## ScNiGa₂ (Cmcm)
PET-OMat-S (machine-learned potential) results
Voigt–Reuss–Hill shear modulus: 55.69 GPa
E_VRH: 141.7 GPa
νH: 0.272
vL (polycrystal): 5.266 km/s
aggregate shear-wave velocity VS: 2.947 km/s
Debye temperature from elastic wave velocities: 389.7 K

## W₃Ni₂N (P4₁32)
LDA results
remark: doubtful: it includes the strain energy of another functional's geometry
E_form: -0.4 eV per atom

## BiCrS₃ (P1̄), Ti_{Bi} center, 1 in every 6 substituted
TASK results
total magnetization of the cell: 19 Bohr magnetons
highest spin moment of any atom: 3.452 Bohr magnetons

## TiPdSi₂ (P4/mmm)
optB88-vdW results
D(E) averaged from about 0.4 eV below to about 0.4 eV above EF: 0.520 states/eV per atom

## Tl₅Te₂Br (I4/mcm), neutral Te_{Br} center, pure-element reservoirs, 32-atom supercell
PBEsol results
formation energy: 1.3 eV

## TiAl₇ (P2/m), Zr_{Ti} center, 1 in every 4 substituted
r2SCAN results
D(E) averaged from about 0.4 eV below to about 0.4 eV above EF: 0.431 states/eV per atom

## BaBiS₂F (P4/nmm)
LDA results
cell volume per atom: 24 Å³/atom

## Sc₆Sn₂O (Fm3̄m), (111)-oriented surface, t_film = 5.1 Å
PBEsol results
D(E) averaged from about 0.2 eV below to about 0.2 eV above EF: 1.436 states/eV per atom

## Ag₆InSb (Pmm2), neutral Ag_{In} center, pure-element reservoirs, 32-atom supercell
r2SCAN results
formation energy: 0.3 eV

## Sn₅Si₂Ge₇ (R3m), neutral Hᵢ center, pure-element reservoirs, 42-atom supercell
r2SCAN results
formation energy: 1.9 eV

## RaGa₂SiSe₆ (P1), neutral Seᵢ center, pure-element reservoirs, 30-atom supercell
PBEsol results
formation energy: 1.6 eV

## Mg3RuRh2Sn3 (P-62m), neutral Mg vacancy, 27-atom cell
r2SCAN+SOC results
D(E) averaged from about 0.4 eV below to about 0.4 eV above EF: 0.490 states/eV per atom